Simulation summary

Within transition-state theory on rev-vdW-DF2//r2SCAN+rVV10, the reaction O-H* + Ru(dmpd)2 → O-Ru(dmpd)* + Hdmpd (Ru(dmpd)2 = bis(2,4-dimethylpentadienyl)ruthenium) at a full inhibitor layer of (dimethylamino)trimethylsilane (bound by SiMe3(NMe2) + H* → SiC3H9* + C2H7N; 2.8 per nm²) on a-SiO2 with a surface OH coverage of 4.1 per nm² (1.45 nm² cell, gas at 10 Pa) (remark: not checked against measurements; from a constrained structure, not a true saddle; one patch of a glass that a learned potential made; the slab has a lower form; with estimated vibrations) is found to have a Arrhenius activation energy of the reaction from the adsorbed state (250 °C) of 3.42 eV, a log10 of the rate constant of the reaction from the adsorbed state in s⁻¹ (250 °C) of -19.4 and a log10 of the reaction probability per collision (250 °C) of -34.4. The reaction Mo(CO)6 → Mo(CO)5* + CO on amorphous Si3N4 functionalized with fluorine at 4.3 atoms/nm² and NH at 4.3 groups/nm² (1.16 nm² cell, gas at 10 Pa) was studied in transition-state theory on ωB97M-V//r2SCAN+rVV10 (remark: r2SCAN+rVV10 missed its lab check on sticking probabilities; its edge-sharing tetrahedra may be unusually reactive; one patch of a glass that a learned potential made; the slab has a lower form), where its Arrhenius activation energy of the reaction from the adsorbed state (250 °C) equals 1.27 eV, its log10 of the rate constant of the reaction from the adsorbed state in s⁻¹ (250 °C) equals 0.9, its log10 of the reverse rate constant in s⁻¹ (250 °C) equals 4.8 and its log10 of the reaction probability per collision (250 °C) equals -10.7. The reaction O-H* + AlMe3 → O-AlMe2* + CH4 (AlMe3 = trimethylaluminium) at a full inhibitor layer of bis(dimethylamino)dimethylsilane (bound by SiMe2(NMe2)2 + H* → SiC4H12N* + C2H7N; 1.8 per nm²), less one molecule per cell, on a-Al2O3 with a surface OH coverage of 7.2 per nm² (1.11 nm² cell, gas at 10 Pa) was studied in transition-state theory on optB88-vdW//r2SCAN+rVV10 (remark: not checked against measurements; one patch of a glass that a learned potential made; the slab has a lower form; with estimated vibrations), where its Arrhenius activation energy of the reaction from the adsorbed state (250 °C) equals 0.79 eV, its log10 of the rate constant of the reaction from the adsorbed state in s⁻¹ (250 °C) equals 5.5, its log10 of the reverse rate constant in s⁻¹ (250 °C) equals -7.9, its Arrhenius activation energy of desorption of the gaseous product (250 °C) equals 0.23 eV, its log10 of the rate constant of desorption of the gaseous product in s⁻¹ (250 °C) equals 10.9 and its log10 of the reaction probability per collision (250 °C) equals 0.0. The reaction Mo(C6H6)2 → C12H11Mo* + H* (by C-H scission) at a full inhibitor layer of butanethiol (bound by BuSH → C4H9* + S* + ½ H2; 2.7 per nm²), less one molecule per cell, on clean (110) facet of W (1.48 nm² cell, gas at 10 Pa) was studied in transition-state theory on optB88-vdW//r2SCAN+rVV10 (remark: not checked against measurements; a higher saddle may lie on the way; a spectator ligand has slipped on or left its metal; an unconfirmed saddle; the inhibitors move aside, over an unknown barrier; with estimated vibrations), where its Arrhenius activation energy of the reaction from the adsorbed state (250 °C) equals 0.69 eV and its log10 of the rate constant of the reaction from the adsorbed state in s⁻¹ (250 °C) equals 6.4. The reaction RuO4 → RuO3* + O* at a full inhibitor layer of 1-hexyne (bound by BuCCH → C6H9* + ½ H2; 6.1 per nm²), less one molecule per cell, on bare Cu(111) (1.48 nm² cell, gas at 10 Pa) was studied in transition-state theory on r2SCAN+rVV10 (remark: not checked against measurements; from a constrained structure, not a true saddle; with estimated vibrations), where its Arrhenius activation energy of the reaction from the adsorbed state (250 °C) equals 0.37 eV, its log10 of the prefactor of the reaction from the adsorbed state in s⁻¹ (250 °C) equals 13.2, its log10 of the rate constant of the reaction from the adsorbed state in s⁻¹ (250 °C) equals 9.6, its log10 of the reverse rate constant in s⁻¹ (250 °C) equals 12.4 and its log10 of the forward rate per site in s⁻¹, ignoring the reverse reaction (250 °C) equals 4.3. The reaction MoCl5 → MoCl4* + Cl* at a full inhibitor layer of acetic acid (bound by AcOH → C2H3O2* + ½ H2; 7.6 per nm²) on clean (0001) facet of Ru (1.57 nm² cell, gas at 10 Pa) was studied in transition-state theory on r2SCAN+rVV10 (remark: not checked against measurements; each molecule is taken to wait as the bound ion; the adsorbed precursor is ionized, so this holds only at about one per cell; the inhibitors move aside, over an unknown barrier; with estimated vibrations), where its Arrhenius activation energy of the reaction from the adsorbed state (400 °C) equals 2.22 eV, its log10 of the prefactor of the reaction from the adsorbed state in s⁻¹ (400 °C) equals 11.4, its log10 of the rate constant of the reaction from the adsorbed state in s⁻¹ (400 °C) equals -5.2 and its log10 of the forward rate per site in s⁻¹, ignoring the reverse reaction (400 °C) equals -6.6. Within transition-state theory on r2SCAN+rVV10, the reaction Hf(NMe2)4 → C8H23HfN4* + H* (by C-H scission; Hf(NMe2)4 = tetrakis(dimethylamido)hafnium) at a full inhibitor layer of (dimethylamino)trimethylsilane (bound by SiMe3(NMe2) → SiC5H14N* + ½ H2; 2.0 per nm²) on clean (110) facet of Mo (1.54 nm² cell, gas at 10 Pa) (remark: not checked against measurements; an unconfirmed saddle; the inhibitors move aside, over an unknown barrier; with estimated vibrations) is found to have a Arrhenius activation energy of the reaction from the adsorbed state (250 °C) of 0.85 eV, a log10 of the prefactor of the reaction from the adsorbed state in s⁻¹ (250 °C) of 9.1, a log10 of the rate constant of the reaction from the adsorbed state in s⁻¹ (250 °C) of 0.9, a log10 of the reverse rate constant in s⁻¹ (250 °C) of 9.4 and a log10 of the reaction probability per collision (250 °C) of -13.2. Within transition-state theory on optB88-vdW//r2SCAN+rVV10, the reaction [C5H7O2]* + Hf(NMe2)4 → NMe2* + [C5H7O2]Hf(NMe2)3* (Hf(NMe2)4 = tetrakis(dimethylamido)hafnium) at a full inhibitor layer of acetylacetone (enol) (bound by Hacac + OH* → C5H7O2* + H2O; 3.3 per nm²) on amorphous HfO2 with 6.7 OH per nm² (1.19 nm² cell, gas at 10 Pa) (remark: not checked against measurements; from a constrained structure, not a true saddle; one patch of a glass that a learned potential made; with estimated vibrations) is found to have a Arrhenius activation energy of the reaction from the adsorbed state (250 °C) of 2.11 eV, a log10 of the rate constant of the reaction from the adsorbed state in s⁻¹ (250 °C) of -11.6 and a log10 of the reaction probability per collision (250 °C) of -22.1. Within transition-state theory on HSE06-D3(BJ)//r2SCAN+rVV10, the reaction [C4H12NSi]* + Ru(EtCp)2 → EtCp* + [C4H12NSi]Ru(EtCp)* (Ru(EtCp)2 = bis(ethylcyclopentadienyl)ruthenium) at a full inhibitor layer of bis(dimethylamino)dimethylsilane (bound by SiMe2(NMe2)2 + H* → SiC4H12N* + C2H7N; 2.3 per nm²) on hydroxylated monoclinic ZrO2(-111), with 4.5 bridging OH per nm² (1.33 nm² cell, gas at 10 Pa) (remark: not checked against measurements; from a constrained structure, not a true saddle; the reference layer relaxed to a lower form; with estimated vibrations) is found to have a Arrhenius activation energy of the reaction from the adsorbed state (250 °C) of 5.79 eV, a log10 of the rate constant of the reaction from the adsorbed state in s⁻¹ (250 °C) of -43.3 and a log10 of the reaction probability per collision (250 °C) of -56.3. The reaction Ru(EtCp)(dmpd) → Ru(dmpd)* + EtCp* (Ru(EtCp)(dmpd) = (2,4-dimethylpentadienyl)(ethylcyclopentadienyl)ruthenium) at a full inhibitor layer of 3-hexyne (bound by hexyne → C6H9* + ½ H2; 2.8 per nm²) on clean TiN(100) (1.78 nm² cell, gas at 10 Pa) was studied in transition-state theory on optB88-vdW//r2SCAN+rVV10 (remark: not checked against measurements; a surface atom is drawn up, over an unknown barrier; from a constrained structure, not a true saddle; with estimated vibrations), where its Arrhenius activation energy of the reaction from the adsorbed state (250 °C) equals 5.10 eV, its log10 of the rate constant of the reaction from the adsorbed state in s⁻¹ (250 °C) equals -35.3 and its log10 of the reaction probability per collision (250 °C) equals -45.2. The reaction [C2H5O]* + Ru(EtCp)2 → EtCp* + [C2H5O]Ru(EtCp) (Ru(EtCp)2 = bis(ethylcyclopentadienyl)ruthenium) at a full inhibitor layer of ethanol (bound by EtOH + OH* → C2H5O* + H2O; 5.6 per nm²) on Cu2O(100) with bridging OH at an areal density of 5.6/nm², standing in for copper's native oxide (1.43 nm² cell, gas at 10 Pa) was studied in transition-state theory on optB88-vdW//r2SCAN+rVV10 (remark: not checked against measurements; from a constrained structure, not a true saddle; with estimated vibrations), where its Arrhenius activation energy of the reaction from the adsorbed state (250 °C) equals 5.69 eV, its log10 of the rate constant of the reaction from the adsorbed state in s⁻¹ (250 °C) equals -40.8 and its log10 of the reaction probability per collision (250 °C) equals -52.7. Within transition-state theory on HSE06-D3(BJ)//r2SCAN+rVV10, the reaction O-H* + Ru(acac)2(CO)2 → O-Ru(acac)(CO)2* + Hacac (Ru(acac)2(CO)2 = bis(acetylacetonato)dicarbonylruthenium) on amorphous MoO3 slab with a surface OH density of 4.1 per nm², modeling the native oxide on molybdenum (1.46 nm² cell, gas at 10 Pa) (remark: r2SCAN+rVV10 missed its lab check on sticking probabilities; an upper limit; from a constrained structure, not a true saddle; one patch of a glass that a learned potential made; with estimated vibrations) is found to have a Arrhenius activation energy of the reaction from the adsorbed state (250 °C) of 0.91 eV, a log10 of the rate constant of the reaction from the adsorbed state in s⁻¹ (250 °C) of 2.4 and a log10 of the reaction probability per collision (250 °C) of -6.2. Within transition-state theory on optB88-vdW//r2SCAN+rVV10, the reaction O-H* + MoO2Cl2 → O-MoO2Cl* + HCl on Si(100)(2×1) saturated with one OH/H pair per dimer (all OH on one side of the row) (1.18 nm² cell, gas at 10 Pa) (remark: r2SCAN+rVV10 missed its lab check on sticking probabilities) is found to have a Arrhenius activation energy of the reaction from the adsorbed state (250 °C) of 0.59 eV, a log10 of the rate constant of the reaction from the adsorbed state in s⁻¹ (250 °C) of 7.2, a log10 of the reverse rate constant in s⁻¹ (250 °C) of 10.5 and a log10 of the reaction probability per collision (250 °C) of -2.5. Within transition-state theory on optB88-vdW//r2SCAN+rVV10, the reaction C5H7O2* + H2O → Hacac + OH* at a full inhibitor layer of acetylacetone (enol) (bound by Hacac + OH* → C5H7O2* + H2O; 2.8 per nm²) on native cobalt oxide, modelled as wurtzite CoO(0001) with 5.7 bridging OH/nm² (1.40 nm² cell, gas at 10 Pa) (remark: r2SCAN+rVV10 missed its lab check on layers' densities and losses; a higher saddle may lie on the way; a lower path may exist; includes a rearrangement of the surface; the saddle may be that of another motion; this method nearly closes the oxide's gap) is found to have a Arrhenius activation energy of the reaction from the adsorbed state (250 °C) of 1.62 eV and a log10 of the rate constant of the reaction from the adsorbed state in s⁻¹ (250 °C) of -1.8. The reaction [C5H7O2]* + Ru(tmm)(CO)3 → [C5H7O2]Ru(tmm)(CO)2* + CO (Ru(tmm)(CO)3 = tricarbonyl(trimethylenemethane)ruthenium) at a full inhibitor layer of acetylacetone (enol) (bound by Hacac → C5H7O2* + ½ H2; 2.4 per nm²) on clean (111) facet of Pt (1.67 nm² cell, gas at 10 Pa) was studied in transition-state theory on rev-vdW-DF2//r2SCAN+rVV10 (remark: not checked against measurements; an unconfirmed saddle; with estimated vibrations), where its Arrhenius activation energy of the reaction from the adsorbed state (250 °C) equals 1.77 eV, its log10 of the rate constant of the reaction from the adsorbed state in s⁻¹ (250 °C) equals -5.3, its log10 of the reverse rate constant in s⁻¹ (250 °C) equals 9.0 and its log10 of the reaction probability per collision (250 °C) equals -18.5. The reaction OH* + aniline → NHPh* + H2O on amorphous Ta2O5 with 4.7 OH per nm² (1.27 nm² cell, gas at 10 Pa) was studied in transition-state theory on ωB97M-V//r2SCAN+rVV10 (remark: r2SCAN+rVV10 missed its lab check on sticking probabilities; one patch of a glass that a learned potential made; the slab has a lower form), where its Arrhenius activation energy of the reaction from the adsorbed state (250 °C) equals 1.39 eV, its log10 of the rate constant of the reaction from the adsorbed state in s⁻¹ (250 °C) equals -0.8, its log10 of the reverse rate constant in s⁻¹ (250 °C) equals 9.7 and its log10 of the reaction probability per collision (250 °C) equals -4.8.